compound	functional	remark	result
Pb(111) on MoN(10−10) (δ-MoN structure)	r2SCAN+rVV10	-	ideal work of separation (W_sep) 0.960 J m-2; adhesion work (no more than twice the surface energy of the metal) 0.931 J m-2; contact angle θ 0 degrees; interface spacing 2.31 Å
hexagonal beryllium oxide (0001)A with an α-Li2O (111) overlayer	r2SCAN+rVV10	-	separation work 1.23 J m-2; smallest cross-interface atomic separation 1.67 Å; potential step due to the interface dipole -1.10 eV
orthorhombic perovskite neodymium gallate (001) with a face-centered cubic platinum (110) overlayer	r2SCAN+rVV10	this method failed a lab check: work of separation	separation work 2.03 J m-2
cubic Sr3SnO (100) with a body-centered cubic potassium (100) overlayer, fit 2	r2SCAN+rVV10	-	separation work 0.606 J m-2; smallest cross-interface atomic separation 3.40 Å; ΔΦ (K relative to Sr3SnO) -1.04 eV
Fm-3m ThN(100) on Fm-3m Co(100)	r2SCAN+rVV10	-	separation work 2.74 J m-2; smallest cross-interface atomic separation 3.03 Å; ΔΦ (ThN relative to Co) -1.66 eV
tetragonal tin dioxide (100) with a cubic HfRu (100) overlayer, fit 3	r2SCAN+rVV10	this method failed a lab check: work of separation	separation work 4.90 J m-2
titanium (0001) coating on lithium oxide (111)	r2SCAN+rVV10	this method failed a lab check: a work of adhesion's change between two substrates	ideal work of separation (W_sep) 1.15 J m-2; adhesion work (no more than twice the surface energy of the metal) 1.15 J m-2; contact angle θ 121 degrees
hexagonal InGaO3 (0001) with a hexagonal molybdenum diselenide (0001) overlayer	r2SCAN+rVV10	-	separation work 0.303 J m-2; smallest cross-interface atomic separation 3.20 Å; potential step due to the interface dipole -0.185 eV
cubic magnesium selenide (100) with a cubic silicon (100) overlayer	r2SCAN+rVV10	-	separation work 0.826 J m-2; smallest cross-interface atomic separation 2.72 Å; potential step due to the interface dipole 1.33 eV
F-43m BAs(110) on Fd-3m ZnGa2O4(110)	r2SCAN+rVV10	-	separation work 1.88 J m-2; smallest cross-interface atomic separation 1.41 Å; potential step due to the interface dipole 0.169 eV
orthorhombic calcium orthostannate (010) with an orthorhombic potassium sulfate (100) overlayer	r2SCAN+rVV10	-	separation work 0.873 J m-2; smallest cross-interface atomic separation 2.44 Å; potential step due to the interface dipole -1.07 eV
Fd-3m NdMg2(111) on Fm-3m MgS(100)	r2SCAN+rVV10	this method failed a lab check: work of separation	separation work 0.779 J m-2
rhombohedral nickel chloride (0001) with a cubic strontium zirconate (100) overlayer	r2SCAN+rVV10	-	separation work 0.385 J m-2; smallest cross-interface atomic separation 2.97 Å; potential step due to the interface dipole 0.0286 eV
Pm-3m TbZn(110) on Pmc21 AlGaN2(100) [wurtzite (11-20)]	r2SCAN+rVV10	this method failed a lab check: work of separation	separation work 2.27 J m-2
cubic zirconium nitride (100) with a hexagonal LaCu2 (10-10) overlayer	r2SCAN+rVV10	-	separation work 2.17 J m-2; smallest cross-interface atomic separation 1.96 Å; ΔΦ (LaCu2 relative to ZrN) 1.88 eV
t-HfO2 (101) with a cubic rubidium telluride (111) overlayer	r2SCAN+rVV10	-	separation work 0.436 J m-2; smallest cross-interface atomic separation 2.90 Å; potential step due to the interface dipole -2.22 eV